Compound  Space group  Method  Remark  Result
orthorhombic ordered Ta$_{0.5}$Nb$_{1.5}$Ru  Amm2, orthorhombic  HSE06  -  highest zone-centre vibration of the computed cell 271.1 cm⁻¹; energy of mixing from Ta2Ru and Nb2Ru in the I4/mmm structure -3.431 meV/atom
orthorhombic Ag1 Al3 Cu2 In1  Amm2, orthorhombic  PET-OMat-S (machine-learned potential)  -  highest zone-centre vibration of the computed cell 278.0 cm⁻¹
tetragonal Nb1 O8 Sc2 Ta1  I$\bar{4}$, tetragonal  SevenNet-0 (machine-learned potential)  -  highest zone-centre vibration of the computed cell 767.7 cm⁻¹
MgFe3O4  Pm-3m  SevenNet-l3i5 (machine-learned potential)  -  highest zone-centre vibration of the computed cell 398.9 cm⁻¹; energy of mixing from FeO and MgO in the Fm-3m structure 66.67 meV/atom
ZrTiS2Se2  Cm  rVV10  -  highest zone-centre vibration of the computed cell 322.8 cm⁻¹
NiPtAl2O8  Pmmm  MACE-MPA-0 (machine-learned potential)  -  highest zone-centre vibration of the computed cell 653.7 cm⁻¹
rhombohedral B2 Ba1 Bi1 O7 Sb1  R3, rhombohedral  MACE-MPA-0+D3(BJ) (machine-learned potential)  -  highest zone-centre vibration of the computed cell 961.9 cm⁻¹
monoclinic In1 Mo1 O4  P2$_{1}$/c, monoclinic  SevenNet-0 (machine-learned potential)  -  highest zone-centre vibration of the computed cell 634.3 cm⁻¹
orthorhombic Br1 Cs1 I2 K2  Cmmm, orthorhombic  PET-OMat-S (machine-learned potential)  -  highest zone-centre vibration of the computed cell 110.9 cm⁻¹; energy of mixing from CsK2Br3 and CsK2I3 in the I4/mmm structure 16.31 meV/atom
monoclinic Br1 I1 K1  C2/m, monoclinic  r²SCAN  -  highest zone-centre vibration of the computed cell 178.4 cm⁻¹
tetragonal Al10 As8 Bi1 P1  P$\bar{4}$, tetragonal  GFN1-xTB (tight binding)  -  highest zone-centre vibration of the computed cell 383.2 cm⁻¹; energy of mixing from Al5As4Bi and Al5As4P in the I-4 structure 9.687 meV/atom
Ba2Cu3AuP8  C2  MACE-MPA-0 (machine-learned potential)  -  highest zone-centre vibration of the computed cell 357.3 cm⁻¹; energy of mixing from BaAu2P4 and BaCu2P4 in the Fddd structure 2.146 meV/atom
monoclinic Al4 Ga3 La1 O12  Cm, monoclinic  MACE-MPA-0+D3(BJ) (machine-learned potential)  -  highest zone-centre vibration of the computed cell 839.7 cm⁻¹
monoclinic Ag2 Hg1 O1 Se3 Si1  Cm, monoclinic  SevenNet-0 (machine-learned potential)  -  highest zone-centre vibration of the computed cell 895.8 cm⁻¹
ScInZnN  Cmcm  PET-MAD-S 1.6 (machine-learned potential)  -  highest zone-centre vibration of the computed cell 505.2 cm⁻¹
RuOs3P2O10  C2/m  MACE-MPA-0 (machine-learned potential)  -  highest zone-centre vibration of the computed cell 923.7 cm⁻¹; energy of mixing from Os2PO5 and Ru2PO5 in the I41/amd structure -4.288 meV/atom
rhombohedral Ag3 Na1 S1 Se3 Zr1  R3m, rhombohedral  Hartree-Fock  -  highest zone-centre vibration of the computed cell 366.9 cm⁻¹; energy of mixing from NaAg3ZrSe4 and NaAg3ZrS4 in the P-43m structure -0.352 meV/atom
cubic Mg3 N1 Zn1  Pm$\bar{3}$m, cubic  HSE12s  -  highest zone-centre vibration of the computed cell 493.5 cm⁻¹; Poisson's ratio (Hill average) 0.222; longitudinal speed of sound in a polycrystal 6.673 km/s; transverse speed of sound in a polycrystal 3.987 km/s; elastic Debye temperature 526.8 K
orthorhombic ordered Mo$_{0.5}$W$_{0.5}$Pd$_{2}$  Pmmn, orthorhombic  EAM (force field)  -  highest zone-centre vibration of the computed cell 192.1 cm⁻¹
monoclinic Ba2 Bi1 O8 Sb3  Cm, monoclinic  MACE-MPA-0+D3(BJ) (machine-learned potential)  -  highest zone-centre vibration of the computed cell 696.1 cm⁻¹; energy of mixing from BaBi2O4 and BaSb2O4 in the C2/m structure -2.995 meV/atom
orthorhombic Mg2 Pb8 S5 Se4 Te1  Amm2, orthorhombic  PET-OMat-S (machine-learned potential)  -  highest zone-centre vibration of the computed cell 265.4 cm⁻¹
monoclinic Ba1 F10 Sr1 Y2  C2/m, monoclinic  PET-MAD-S 1.6 (machine-learned potential)  -  highest zone-centre vibration of the computed cell 546.3 cm⁻¹
triclinic Ge3 Mg1 O12 Zn5  P1, triclinic  r²SCAN  -  highest zone-centre vibration of the computed cell 809.7 cm⁻¹; energy of mixing from Zn2GeO4 and Mg2GeO4 in the R-3 structure -0.876 meV/atom
orthorhombic Cd3 Pb2 S8 Sn3  Pmm2, orthorhombic  PET-OMat-S (machine-learned potential)  -  highest zone-centre vibration of the computed cell 248.6 cm⁻¹; energy of mixing from Pb5Sn3S8 and Cd5Sn3S8 in the Pmm2 structure 26.99 meV/atom
orthorhombic F8 Pd1 Pt1  Imm2, orthorhombic  SevenNet-0 (machine-learned potential)  -  highest zone-centre vibration of the computed cell 641.0 cm⁻¹
tetragonal Br4 Cs1 I2 K1 Ta1  I$\bar{4}$m2, tetragonal  PET-MAD-S 1.6 (machine-learned potential)  -  highest zone-centre vibration of the computed cell 205.3 cm⁻¹
orthorhombic Au2 La2 Ni3 Pd2  Fmm2, orthorhombic  MACE-MPA-0 (machine-learned potential)  -  highest zone-centre vibration of the computed cell 181.7 cm⁻¹
Si4CSn3  Cm  PBEsol  -  highest zone-centre vibration of the computed cell 796.4 cm⁻¹
orthorhombic Co6 Nb5 Pt1  Immm, orthorhombic  SevenNet-0 (machine-learned potential)  doubtful: it relaxed to a cell whose proportions differ from the given one's by over 8%  highest zone-centre vibration of the computed cell 184.2 cm⁻¹
orthorhombic Ba1 Ge2 Pt8 Sb6 Sr3  Fmm2, orthorhombic  SevenNet-l3i5 (machine-learned potential)  -  highest zone-centre vibration of the computed cell 181.4 cm⁻¹
Mg3ZnS2Se2  Pm  PET-OMat-S (machine-learned potential)  -  highest zone-centre vibration of the computed cell 334.8 cm⁻¹; energy of mixing from Zn2SSe and Mg2SSe in the Pmn21 structure 15.92 meV/atom
Ge2BiSbSe5  Cm  PET-MAD-S 1.6 (machine-learned potential)  -  highest zone-centre vibration of the computed cell 194.6 cm⁻¹